Computed values

Calculations on a neutral Zr-on-Hf antisite in HfZr3CN3 [R3m] (32-atom cell, from the pure elements) with MACE-MPA-0 (machine-learned potential) yield a defect formation enthalpy ΔHf of 0.2 eV.

Calculations on the neutral tantalum vacancy in Ru₂TaTi [Fm3̄m, #225] (32-site supercell, all Δμ = 0 relative to the elemental phases) with DFT-PBE yield a defect formation enthalpy ΔHf of 1.1 eV.

With DFT-PBEsol, we obtain for a neutral As vacancy (site 2 of 5) in Ga3Al3As5Sb [P3m1] (36-atom cell, from the pure elements) (remark: doubtful: it includes the strain energy of another functional's geometry) a defect formation enthalpy ΔHf of 4.0 eV.

Calculations on a neutral selenium-on-magnesium antisite defect in AlGaMgSe₄ [I4̄, #82] (35-site supercell, all Δμ = 0 relative to the elemental phases) with PET-OMAD-S (machine-learned potential) yield a defect formation enthalpy ΔHf of 3.7 eV.